Computed values

| Crystal | System | Theory | Remark | Ge 2p BE shift vs. the same atom without the defect [eV] |
|---|---|---|---|---|
| Ge(001)–GeO₂ interface | Ge atom (bonded to 1 O at 1.79 Å and 3 Ge at 2.44 to 2.67 Å; 1.6 Å from the defect's centre; 1.5 Å into the Ge from the interface) at an O vacancy (charge 0; 0.9 Å into the Ge from the interface) in a stack | HSE06 ΔSCF | atoms' shifts narrowly missed their lab check; one small model of the interface | -0.32 |